Computed values

Within r2SCAN+rVV10, the (105) surface of HfTi<sub>2</sub>N<sub>2</sub> [Immm] is found to have a surface energy of 2.5 J/m2.
Within r2SCAN+rVV10, the (001) surface of dicesium carbonate [P2<sub>1</sub>/c] is found to have a surface energy of 0.3 J/m2.